Formula & Symmetry & Case & Method & Volume [Å³ per atom] \\
\hline
ordered Mg0.75Zn0.25O & P3m1, #156 & +0.75% biaxial strain parallel to (0001) & r²SCAN & 12 \\